First-principles data

compound; symmetry; case; functional; remark; result
Gd-doped wurtzite GaN with Gd on 33.3% of cation sites; -; zero stress, one Ga32Gd16N48 special quasirandom structure (SQS); r2SCAN+rVV10; -; "crystal density 6.978 g/cm3; effective polar phonon frequency for E ⊥ c 471 cm-1; effective frequency of polar phonons polarized along c 398 cm-1"
solid Co(iPr-amd)2; -; molecular crystal, space group C2/c, 2 formula units per primitive cell, an ordered model of a disordered crystal; rev-vdW-DF2; -; "ρ_calc 1.200 g/cm3; unit cell dimension along the unique axis 9.501 Å; lowest zone-center optical phonon frequency 32 cm-1"
solid Co(C12H20P)(acac) (C12H20P has SMILES CC(C)(C)c1ccc(C(C)(C)C)[p-]1); -; crystal of discrete molecules packed in P-1, 2 f.u. in the primitive cell; rev-vdW-DF2; -; ρ_calc 1.357 g/cm3
monoclinic (P21/c) HfO2 with Er on 18.8% of the cation sites and compensating vacancies on 4.69% of the O sites; -; stress-free, one quasi-random Hf26Er6O61 cell; r2SCAN+rVV10; -; "crystal density 9.763 g/cm3; effective IR-active phonon frequency 335 cm-1"
wurtzite Al0.75Sc0.25N with O on 6.25% of the anion sites and compensating vacancies on 2.08% of the cation sites; -; (0001) film at +3% biaxial strain, one quasi-random Al35Sc12N45O3 cell; r2SCAN+rVV10; -; "crystal density 3.244 g/cm3; effective polar phonon frequency for E ⊥ c 585 cm-1; effective frequency of polar phonons polarized along c 473 cm-1"
Fe2(CO)6(S2)(cr); -; crystal of discrete molecules packed in P-1, 2 f.u. in the primitive cell; rev-vdW-DF2; -; "ρ_calc 2.141 g/cm3; lowest zone-center optical phonon frequency 28 cm-1"
ditungsten nitride; I4_1/amd; H randomly substituted for N, N-site fraction 36%, overall site fraction 12.0/100; PBEsol; -; "crystal density 18.0 g/cm3; relative volume difference from the pristine crystal with the same number of sites (uncertain by 0.5 percentage points or more) -2.4 %"
solid Sn(C5H10NS2)2(tBu)2 (C5H10NS2 has SMILES CC(C)N(C)C(=S)[S-]); -; crystal of discrete molecules packed in P2/c, 2 f.u. in the primitive cell; rev-vdW-DF2; -; "ρ_calc 1.473 g/cm3; unit cell dimension along the unique axis 6.845 Å"
ruthenium monoaluminide; Pm-3m; random distribution of interstitial nitrogen, 6.1 defects per 100 lattice sites; PBEsol; -; "crystal density 7.91 g/cm3; relative volume difference from the pristine crystal with the same number of sites (uncertain by 0.5 percentage points or more) 3.3 %"
tungsten monocarbide; P-6m2; Si randomly substituted for W, W-site fraction 6%, overall site fraction 2.9/100; PBEsol; -; "crystal density 15.1 g/cm3; relative volume difference from the pristine crystal with the same number of sites (uncertain by 0.5 percentage points or more) -0.5 %"
wurtzite-type AlN substituted with beryllium on 6.25% of the cation sites and compensating nitrogen vacancies on 2.08% of the nitrogen sites; -; zero stress, one Al45Be3N47 special quasirandom structure (SQS); r2SCAN+rVV10; -; "crystal density 3.189 g/cm3; effective polar phonon frequency for E ⊥ c 662 cm-1; effective frequency of polar phonons polarized along c 613 cm-1"
AlN (wurtzite), Ca content 4.17% and V content 2.08% of cation sites; -; zero stress, one Al45Ca2VN48 special quasirandom structure (SQS); r2SCAN+rVV10; -; "crystal density 3.282 g/cm3; effective polar phonon frequency for E ⊥ c 648 cm-1; effective frequency of polar phonons polarized along c 590 cm-1"
solid Mg(C8H20N2)(hfac)2 (C8H20N2 has SMILES CCN(CC)CCN(C)C); -; ordered model of a disordered molecular solid, P21/c symmetry, primitive-cell Z = 4; rev-vdW-DF2; -; "ρ_calc 1.561 g/cm3; unit cell dimension along the unique axis 13.305 Å"
scandium trialuminide; Pm-3m; random distribution of interstitial oxygen, 2.9 defects per 100 lattice sites; PBEsol; -; "crystal density 3.08 g/cm3; relative volume difference from the pristine crystal with the same number of sites (uncertain by 0.5 percentage points or more) 1.7 %"
amorphous phase of Ir80C20; -; melt-and-quench method; PBEsol; "some light atoms bonded to each other; not fully relaxed; a learned potential made the glass"; volumetric mass density 19.2 g/cm3
monoclinic HfO2 (P21/c) with uncompensated O vacancies on 1.56% of O sites; -; variable-cell relaxation to zero stress, Hf32O63 supercell; r2SCAN+rVV10; -; "crystal density 10.206 g/cm3; effective IR-active phonon frequency 349 cm-1"
Ni2(C5H5)2(CO)2(cr); -; ordered model of a disordered molecular solid, P-1 symmetry, primitive-cell Z = 4; rev-vdW-DF2; -; ρ_calc 1.904 g/cm3
P42/nmc tetragonal Hf0.5Zr0.5O2 containing 12.5% gadolinium and 12.5% niobium on the metal sites; -; zero stress, one Hf12Zr12Gd4Nb4O64 special quasirandom structure (SQS); r2SCAN+rVV10; -; "crystal density 8.027 g/cm3; effective IR-active phonon frequency 233 cm-1"
t-phase ZrO2 (P42/nmc) with 12.5% Gd (cation-site basis) and 3.12% compensating O vacancies (O-site basis); -; zero stress, one Zr28Gd4O62 special quasirandom structure (SQS); r2SCAN+rVV10; -; crystal density 6.349 g/cm3
tantalum(III) nitride; Fm-3m; Cl randomly substituted for N, N-site fraction 12%, overall site fraction 5.8/100; PBEsol; "the perfect host distorts too; the lattice partly rebuilt itself on relaxing; a cell changed shape, which a film might not allow"; "crystal density 14.2 g/cm3; relative volume difference from the pristine crystal with the same number of sites (uncertain by 0.5 percentage points or more) 10.2 %"
solid Nb2(C6H7P)4Cl8 (C6H7P has SMILES Pc1ccccc1); -; molecular crystal, orthorhombic, Pbca, Z = 4; rev-vdW-DF2; -; "ρ_calc 1.850 g/cm3; minimum lattice parameter, min(a, b, c) 8.732 Å; intermediate unit cell dimension 17.304 Å; maximum lattice parameter, max(a, b, c) 21.618 Å"
t-Hf0.5Zr0.5O2 (P42/nmc); -; Hf16Zr16O64 SQS supercell, one configuration, matched to the polar phase's (111) plane at +1% biaxial strain, own lowest-energy orientation; r2SCAN+rVV10; -; "crystal density 8.252 g/cm3; effective IR-active phonon frequency 159 cm-1"
polar orthorhombic (Pca21) HfO2 with Sc on 6.25% of the cation sites, compensating vacancies on 1.56% of the O sites and uncompensated vacancies on 1.56% of the O sites; -; stress-free, one quasi-random Hf30Sc2O62 cell; r2SCAN+rVV10; -; "crystal density 10.112 g/cm3; effective IR-active phonon frequency 313 cm-1"
La-doped wurtzite GaN with La on 16.7% of cation sites; -; (0001) epitaxial film, -1% biaxial strain, alloy modeled by one Ga40La8N48 SQS; r2SCAN+rVV10; -; "crystal density 6.324 g/cm3; effective polar phonon frequency for E ⊥ c 465 cm-1; effective frequency of polar phonons polarized along c 435 cm-1"
germanium-doped ZrO2, monoclinic P21/c polymorph, 6.25% cation-site doping; -; Zr30Ge2O64 SQS supercell, one configuration, matched to the polar phase's (111) plane at +3% biaxial strain, own lowest-energy orientation; r2SCAN+rVV10; -; "crystal density 5.908 g/cm3; effective IR-active phonon frequency 334 cm-1"
aluminium; Fm-3m; random distribution of interstitial nitrogen, 12.0 defects per 100 lattice sites; PBEsol; -; "crystal density 2.75 g/cm3; relative volume difference from the pristine crystal with the same number of sites (uncertain by 0.5 percentage points or more) 6.7 %"
solid Co(C8H8)(C5H5) (C8H8 has SMILES C1=CC=CC=CC=C1); -; crystal of discrete molecules packed in P21/c, 4 f.u. in the primitive cell; rev-vdW-DF2; -; "ρ_calc 1.585 g/cm3; unit cell dimension along the unique axis 7.334 Å"
t-phase ZrO2 (P42/nmc) with 9.38% Ba (cation-site basis) and 4.69% compensating O vacancies (O-site basis); -; zero stress, one Zr29Ba3O61 special quasirandom structure (SQS); r2SCAN+rVV10; the tetragonal cell is distorted, and is tetragonal only on average; "crystal density 6.023 g/cm3; effective IR-active phonon frequency 262 cm-1"
AlN (wurtzite), Sr content 8.33% and Ge content 8.33% of cation sites; -; zero stress, one Al40Sr4Ge4N48 special quasirandom structure (SQS); r2SCAN+rVV10; -; "crystal density 3.728 g/cm3; effective polar phonon frequency for E ⊥ c 608 cm-1; effective frequency of polar phonons polarized along c 517 cm-1"
solid Nd(C12H22NO2)3 (C12H22NO2 has SMILES CCC(C=C([O-])C(C)(C)C)=NCCOC); -; crystal of discrete molecules packed in P-1, 2 f.u. in the primitive cell; rev-vdW-DF2; -; ρ_calc 1.315 g/cm3
solid Ti(C14H19)Cl3 (C14H19 has SMILES CC1=C(C)C(C)c2c1c(C)[c-](C)c2C); -; molecular crystal, space group P212121, 4 formula units per primitive cell; rev-vdW-DF2; -; "ρ_calc 1.490 g/cm3; minimum lattice parameter, min(a, b, c) 7.429 Å; intermediate unit cell dimension 12.317 Å; maximum lattice parameter, max(a, b, c) 16.641 Å"
hexagonal wurtzite Al0.67Sc0.33N with a cation-site Be fraction of 8.33% and an anion-site O fraction of 8.33%; -; zero stress, one Al28Sc16Be4N44O4 special quasirandom structure (SQS); r2SCAN+rVV10; -; "crystal density 3.339 g/cm3; effective polar phonon frequency for E ⊥ c 602 cm-1; effective frequency of polar phonons polarized along c 452 cm-1"